DFT results

Compound, Symmetry, Case, Functional, Remark, Result
TaCrGaC (tantalum chromium gallium carbide), #187, "V_Cr[0], 32-atom supercell, referenced to the pure elements", DFT-PBEsol, -, formation energy E_f 1.94 eV
Ba4GeBr4, C2/m, -, HISS+SOC, -, calculated minimum vertical band gap 1.026 eV
O₅Se₂Tl₂, #1, "V_Tl[0] (5-fold site), 27-atom supercell, referenced to the pure elements", DFT-HSE06, -, formation energy E_f 2.57 eV
(110) Ge₃Ni₂O₈ surface, #12, film 4.9 angstroms in thickness, HSE03, -, max. atomic spin moment ms 1.703 μ_B
TiAlN (titanium aluminum nitride), #119, "(100) face, film 6.2 angstroms in thickness", PET-MAD-S 1.6 (machine-learned potential), -, E_surf 1.24 J/m²
Ta₃C₂ (tantalum carbide), #166, "(11-20) face, film 6.2 angstroms in thickness", DFT-HSE06, -, work function Φ 3.55 eV
BaPdCl4, Pbcn, "(010) surface, 12.4 Å film", r2SCAN+D3(BJ), -, E_surf 0.34 J/m²
Sb₃Sn₄Te, #65, "V_Sn[0] (next to 5 Sb and 1 Te), 32-site supercell", DFT-PBEsol, -, density of electronic states g(E) within roughly 0.4 eV on either side of the Fermi level 0.507 states/eV per atom
intermetallic BaCaZnIn, #216, "Zr_Ca, substituted fraction x = 1/8", DFT-PBEsol, doubtful, substitution energy E_sub 1.09 eV
ZnSe₂ (zinc diselenide), #225, -, DFT-HSE06, -, calculated band gap 0.00 eV
YNb₂B₆ (yttrium niobium boride), -, "(10-10) surface slab, ~14 Å thick ({11-20} of the parent hexagonal lattice), outermost Nb replaced by V", DFT-HSE06, -, work function Φ 5.64 eV
(101) intermetallic CaTaIr surface, #129, film 15.0 angstroms in thickness, DFT-r2SCAN, -, work function Φ 3.73 eV
(10-10) intermetallic Pd₄Cu₃Ga₂ surface, #164, film 7.2 angstroms in thickness, DFT-HSE06, -, density of electronic states g(E) within roughly 0.2 eV on either side of the Fermi level 0.256 states/eV per atom
Pb₄Hf₃TiO₁₂ (lead hafnium titanium oxide), #6, "Sn_Pb (site 3 of 3), substituted fraction x = 1/8", BEEF-vdW, -, calculated largest Eg near the Fermi energy 2.543 eV; calculated gap between the highest occupied and lowest unoccupied levels 2.543 eV
intermetallic Sr₃Pd₂Al₉, #71, "Sn_Al (4-fold site), doped with 5.56% tin", DFT-r2SCAN, -, density of electronic states g(E) within roughly 0.4 eV on either side of the Fermi level 0.370 states/eV per atom
Nb₃Mo₂CrN₆ (niobium molybdenum chromium nitride), #12, -, DFT-r2SCAN, not the ground state; doubtful, density of electronic states g(E) within roughly 0.4 eV on either side of the Fermi level 0.441 states/eV per atom
(100) intermetallic WRh₂Cu surface, #139, film 7.7 angstroms in thickness, DFT-HSE06, -, work function Φ 4.76 eV
CuSO₄ (cupric sulfate), -, "V_Cu[0] in a sheet, 24-site supercell", HSEsol, -, electron affinity χ 7.09 eV
K₅AuP₂ (potassium gold phosphide), #166, "(11-20) face, film 8.3 angstroms in thickness", vdW-DF2, doubtful: it includes the strain energy of another functional's geometry, E_surf 0.51 J/m²
(11-20) AlBN₂ surface, #160, film 4.3 angstroms in thickness, SCAN+rVV10, -, calculated band gap 1.49 eV
(010) intermetallic NbRh surface, #11, film 13.6 angstroms in thickness, DFT-r2SCAN, -, E_surf 2.44 J/m²
Ag₃As₂NO₇Sc, #8, near pair, DFT-PBEsol, doubtful: the reference from which the result counts may be unsound, pair association energy (negative favors association) -0.773 eV
LaZn₂GaGe (lanthanum zinc gallium germanide), #129, "V_Ge[0], 40-atom supercell, referenced to the pure elements", DFT-r2SCAN, -, formation energy E_f 1.71 eV
ZrNb₂MoN₄ (zirconium niobium molybdenum nitride), #156, -, DFT-r2SCAN, -, unit-cell parameter a 2.991 angstrom; cell parameter along the c axis 11.15 angstrom; volumetric mass density 8.248 g/cc; mean nearest-neighbor separation 2.191 angstrom; min. internuclear distance 2.134 angstrom